Formula; Symmetry; System; Method; Remark; Result
Sc6As5Se; C2/m; (010) surface, 11.5 Å film; r²SCAN; -; density of states within about 0.2 eV of the Fermi level 0.309 states/eV per atom
SnBiSe₃; No. 11; -; PBEsol; -; "density of states within about 0.2 eV of the Fermi level 0.356 states/eV per atom; shear modulus (Hill average) 12.26 GPa; Young's modulus (Hill average) 32.53 GPa; Poisson's ratio (Hill average) 0.327; longitudinal speed of sound in a polycrystal 2.676 km/s; transverse speed of sound in a polycrystal 1.358 km/s"
La₃GaO; No. 12; (110) surface, 12.4 Å film; r²SCAN; -; density of states within about 0.2 eV of the Fermi level 0.823 states/eV per atom
LaAuCu₂; No. 160; (112̄0) surface, 6.4 Å film; optPBE-vdW; -; density of states within about 0.2 eV of the Fermi level 0.508 states/eV per atom
Rh₈Co; No. 139; (001) surface, 5.6 Å film; r²SCAN; "not the ground state; doubtful"; density of states within about 0.2 eV of the Fermi level 1.312 states/eV per atom
CmPd3; -; (111) film, about 7 Å thick, with Hf for the outermost Cm; LDA; -; "density of states within about 0.2 eV of the Fermi level 0.486 states/eV per atom; spin polarisation near the Fermi level 0.65 %; largest spin moment on one atom 6.528 μB"
Hf₆PdGa₂; No. 189; (101̄0) surface, 20.2 Å film; mBEEF; -; density of states within about 0.2 eV of the Fermi level 1.007 states/eV per atom
La₃Cu; No. 123; -; HSE06; -; "density of states within about 0.2 eV of the Fermi level 1.159 states/eV per atom; mean Fermi velocity 3.976 10⁵ m/s"
Hf2MoIn; P4/mmm; -; r²SCAN; -; "density of states within about 0.2 eV of the Fermi level 0.505 states/eV per atom; mean Fermi velocity 4.477 10⁵ m/s"
Y₂GaTe; No. 63; (001) surface, 10.3 Å film; r²SCAN; -; density of states within about 0.2 eV of the Fermi level 0.677 states/eV per atom
Pt₇Ag₅; No. 12; (001) surface, 13.7 Å film; v2-sregTM; -; density of states within about 0.2 eV of the Fermi level 0.616 states/eV per atom
NbV₄Mn₅; No. 123; (110) surface, 4.1 Å film; PBEsol; doubtful; "density of states within about 0.2 eV of the Fermi level 1.193 states/eV per atom; spin polarisation near the Fermi level -27.44 %; largest spin moment on one atom 1.364 μB"
SrB2C2; -; (100) film, about 8 Å thick ({110} on the underlying tetragonal axes), with Al for the outermost B; r²SCAN; -; density of states within about 0.2 eV of the Fermi level 0.201 states/eV per atom
AgCu₇; No. 123; (110) surface, 9.2 Å film; HSE06; -; density of states within about 0.2 eV of the Fermi level 0.212 states/eV per atom
Zr2Ir; I4/mcm; (101) surface, 4.3 Å film; LDA; -; density of states within about 0.2 eV of the Fermi level 1.320 states/eV per atom
LaNi₃Zn₂; No. 63; (110) surface, 12.2 Å film; vdW-DF3-opt2; -; density of states within about 0.2 eV of the Fermi level 0.665 states/eV per atom
Sc₃Ir₂Cu; No. 123; (110) surface, 4.4 Å film; HSE06; doubtful; density of states within about 0.2 eV of the Fermi level 0.510 states/eV per atom
BaSr₂Cu; No. 166; (112̄0) surface, 4.3 Å film; HSE06; -; density of states within about 0.2 eV of the Fermi level 1.252 states/eV per atom
Sc4IrCu2In; R-3m; (11-20) surface, 4.6 Å film; PBEsol; -; density of states within about 0.2 eV of the Fermi level 0.968 states/eV per atom
SnSi₄C; No. 44; (100) surface, 7.1 Å film; LDA; -; density of states within about 0.2 eV of the Fermi level 0.301 states/eV per atom
CaScBi₂; No. 166; (112̄0) surface, 12.7 Å film; r²SCAN; -; density of states within about 0.2 eV of the Fermi level 0.468 states/eV per atom
MnCo₃Ga₄; No. 123; (110) surface, 9.9 Å film; PBEsol; -; "density of states within about 0.2 eV of the Fermi level 0.744 states/eV per atom; spin polarisation near the Fermi level -8.20 %; largest spin moment on one atom 3.119 μB"
Mn4CoAl5; P4/mmm; (110) surface, 5.8 Å film; PBEsol; -; "density of states within about 0.2 eV of the Fermi level 0.874 states/eV per atom; spin polarisation near the Fermi level -17.29 %; largest spin moment on one atom 2.951 μB"
RhIn₂; No. 225; -; r2SCAN+SOC; -; "density of states within about 0.2 eV of the Fermi level 0.495 states/eV per atom; mean Fermi velocity 8.744 10⁵ m/s"
RuNi₂Cu; No. 160; -; PBEsol; -; "density of states within about 0.2 eV of the Fermi level 1.302 states/eV per atom; mean Fermi velocity 2.535 10⁵ m/s; spin polarisation near the Fermi level -13.63 %; shear modulus (Hill average) 97.57 GPa; Young's modulus (Hill average) 256.9 GPa; elastic constant C11 398.9 GPa"
HfTaSSe₃; No. 6; -; r²SCAN; -; density of states within about 0.2 eV of the Fermi level 0.341 states/eV per atom
Ag₂Cu₂In; No. 166; (101̄1) surface, 5.0 Å film; LDA; -; density of states within about 0.2 eV of the Fermi level 0.377 states/eV per atom
cubic zirconium mononitride; -; -; WC; -; "density of states within about 0.2 eV of the Fermi level 0.334 states/eV per atom; mean Fermi velocity 10.16 10⁵ m/s"
Y4ScCu5; P4/mmm; -; r2SCAN+SOC; -; density of states within about 0.2 eV of the Fermi level 0.596 states/eV per atom
anti-ThCr2Si2-type Gd₂BiO₂; -; -; r²SCAN; -; "density of states within about 0.2 eV of the Fermi level 0.127 states/eV per atom; spin polarisation near the Fermi level -2.58 %; largest spin moment on one atom 6.915 μB"
Y6AuAg5; P2/m; (001) surface, 22.8 Å film; BEEF-vdW; -; density of states within about 0.2 eV of the Fermi level 0.823 states/eV per atom
V2Mo2C3; C2/m; (001) surface, 5.1 Å film; PBEsol; -; density of states within about 0.2 eV of the Fermi level 0.579 states/eV per atom